G0W0@r²SCAN + r²SCAN relaxation energies gives phosphorus at an interstitial site in Al7BN8 (Cm) (ordered phase of the alloy) (remark: a lower state may be missing; the host's gap may be too narrow; not converged with the cell's size; not checked against measurements) an ε(0/1+) − E_v of 3.40 eV, an ε(1-/0) − E_v of 3.51 eV and an ε(3-/1-) − E_v of 4.45 eV.
B2GP-PLYP-D3(BJ)//ωB97X-D3(BJ) predicts that the gas-phase dissociative electron attachment e⁻ + ReOF3 → ReF3⁻ + O (remark: not checked against measurements) has a thermochemical reaction threshold ΔE(0 K) of 4.47 eV.
r²SCAN ΔSCF predicts that an O atom (bonded to 2 Ta at 1.81 to 2.03 Å with an angle of 132°; 3.7 Å into the amorphous Ta2O5 from the electrode's outer plane) in a stack of TiN(001)/a-Ta2O5/TiN(001) stack with 5.2 extra O atoms per nm² (remark: atoms' shifts narrowly missed their lab check; one small model of the interface; the oxide's binding energies are probably too high) has an O 1s BE (vs. E_F, calibrated to one measured line) of 529.91 eV.
r²SCAN+rVV10//rev-vdW-DF2 gives the TaN(10-11) surface reaction Ta(NH)Cl* → TaNCl* + H* (ε phase, N-terminated slab) (remark: this method puts whole depositions too far uphill) a reaction energy at infinite separation of the adsorbed species of -0.70 eV.